Fe8Zn intermetallic (I4/mmm), point defect Zn_Fe^0 (14-fold site), 27-atom cell | DFT-PBEsol | mean radial displacement of the defect's first coordination shell (positive outward): 0.011 Å | maximum atomic displacement in the host lattice: 0.049 Å
MgZrF6 (Fm-3m), V substituting for Zr, 1 in 4 | DFT-r2SCAN | cell length a: 7.908 Å | average nearest-neighbor distance at the 6-coordinate dopant site: 1.862 Å | per-atom volume change ΔV/V0: -2.666 %
strontium plutonium oxide SrPuO4 (R-3m), (11-20) face, 7.8 Å film | DFT-HSE06 (remark: doubtful) | theoretical electronic band gap: 1.2 eV
C2Si7Sn (Cm) | rMS-RPBEl | near-Fermi-level density of states (DOS, window half-width ≈ 0.4 eV): 0.045 states/eV per atom
AcLaS4 (Cm), (010) surface, 10.3 Å film | DFT-PBEsol | E_vac − E_VBM: 4.8 eV
titanium tungsten carbide Ti2W2C3 (R3m), point defect Va_C^0 (next to 6 W), 28-atom cell | DFT-r2SCAN | mean radial displacement of the defect's first coordination shell (positive outward): -0.105 Å | maximum atomic displacement in the host lattice: 0.156 Å
Ca2Pd2Ag intermetallic (Immm), (100) face, 6.7 Å film | DFT-PBEsol | near-Fermi-level density of states (DOS, window half-width ≈ 0.2 eV): 0.491 states/eV per atom
magnesium zinc oxide Mg3ZnO4 (R3m), point defect N_O (site 1 of 8), 4.17% N | MS-PBEl | theoretical largest spacing between adjacent energy levels near the Fermi level: 2.200 eV | theoretical energy separation between the highest filled and lowest empty states: 0.000 eV
La4Ru4AlGa (C2) | DFT-r2SCAN | formation energy from the elements: -0.4 eV/atom
zinc copper nickel selenide ZnCu4NiSe8 (R3m) | PET-OMat-S (machine-learned potential) | bulk modulus B: 79 GPa
radium zirconium oxide Ra2ZrO4 (I4/mmm), (001) face, 13.8 Å film | DFT-HSE06 | γ_surf: 0.4 J m-2
monoclinic InO4Ta, point defect Si_O (next to 1 In and 2 Ta), 1 in 16 | DFT-HSE06 | substitution energy: 7.8 eV